Calculated properties

oxygen vacancy (V_O) close to the interface between amorphous HfO2 and amorphous InGaZnO4, 2.7 Å into the amorphous InGaZnO4 from interface 1, at a site bonded to 1 Ga + 1 In + 1 Zn by HSE06 (remark: one site in one model) -> net spin moment (charge state +1) 1 μB, shortest distance across the vacancy, Zn-In (charge state +1) 3.03 Å, largest Hirshfeld spin of one atom, on In (charge state +1) 0.40 μB
Si dangling bond (backed by three O) with B in place of the Si near the interface of SiO2 on Si0.75Ge0.25(110) strained to Si, 4.3 Å into the amorphous SiO2 from interface 2 by HSE06 (remark: one site in one model) -> net spin moment (charge state 0) 0.00 μB, length of the B atom's shortest bond, to O (charge state 0) 1.35 Å, intrinsic atomic orbital (IAO) charge of the B atom (charge state 0) 0.73 e